First-principles data

Crystal; Space group; System; Functional; Remark; Formation energy per atom [eV atom⁻¹]
Ni2InSb; P21; -; PBEsol; doubtful: it includes the strain energy of another functional's geometry; 0.06
HfZrNb2O8; No. 6; -; r²SCAN+rVV10; doubtful: it includes the strain energy of another functional's geometry; -3.21
Zn2HfGeO6; No. 146; -; SevenNet-0 (machine-learned potential); -; -2.10
Al2NAs; No. 156; -; SevenNet-l3i5 (machine-learned potential); doubtful: it includes the strain energy of another functional's geometry; -0.38
ScSbSTe2; -; two-dimensional structure; LDA; -; -0.83
NbSi6C7; No. 160; -; PBEsol; -; -0.14
ZnCdSn2O4; Amm2; -; PBE; -; -1.07
Ti4C3N; No. 166; -; WC; doubtful: it includes the strain energy of another functional's geometry; -1.30
AgInTcCl6; R3; -; optB88-vdW; -; -0.95
Hf2ZrCN; No. 160; -; r2SCAN; -; -1.24
Pt3GeO4; Cm; -; rev-vdW-DF2; -; -0.25
BaSrOS; No. 160; -; PBE; -; -2.26
FeMo2; P-3m1; P-3m1 order with 42% unlike pairs; r²SCAN+rVV10; doubtful: it includes the strain energy of another functional's geometry; 0.16
W3Ge2Si4; No. 42; -; r2SCAN; -; -0.14
MgCd7S6Se2; No. 156; -; PBEsol; -; -0.70
La2ScHf; Pmm2; -; PBE+rVV10L; doubtful: it includes the strain energy of another functional's geometry; 0.26